First-principles data

| Compound | Symmetry | Case | Functional | Result |
|---|---|---|---|---|
| Ag$_2$MnCl$_5$ | P1 | - | PBEsol | calculated largest energy gap near the Fermi level 0.653 eV; calculated highest occupied to lowest unoccupied eigenvalue gap 0.653 eV |
| RuPtCuAl | Pmmm | - | BEEF-vdW | volume per atom 13.8 Å³ per atom |
| ScNbGe (001) | P4/nmm | 14.8 Å film | r2SCAN+SOC | surface energy γ 1.11 J m-2 |
| TlHSnF$_6$ | P1 | - | PBEsol | calculated largest energy gap near the Fermi level 3.994 eV; calculated highest occupied to lowest unoccupied eigenvalue gap 3.994 eV |